{"compound": "Pd5Ag (101)", "space_group": "P4/mmm", "system": "slab thickness = 10.7 Å", "method": "r2SCAN meta-GGA", "⟨dNN⟩ [angstrom]": 2.701, "film thickness t from the outermost nuclear positions [angstrom]": 9.621, "shortest nearest-neighbor distance [angstrom]": 2.634}
{"compound": "ZnGaNO (010)", "space_group": "Pmc2_1", "system": "slab thickness = 11.2 Å", "method": "HSE06 hybrid DFT", "⟨dNN⟩ [angstrom]": 1.896, "film thickness t from the outermost nuclear positions [angstrom]": 9.235, "shortest nearest-neighbor distance [angstrom]": 1.842}
{"compound": "TiNiAl2", "space_group": "Cmcm", "system": "(001) surface, 9.4 Å film", "method": "r2SCAN meta-GGA", "⟨dNN⟩ [angstrom]": 2.423, "film thickness t from the outermost nuclear positions [angstrom]": 8.703, "shortest nearest-neighbor distance [angstrom]": 2.340}
{"compound": "BeCd3Te4 (100)", "space_group": "I-42m", "system": "slab thickness = 9.4 Å", "method": "HSE06 hybrid DFT", "⟨dNN⟩ [angstrom]": 2.555, "film thickness t from the outermost nuclear positions [angstrom]": 9.939, "shortest nearest-neighbor distance [angstrom]": 2.379}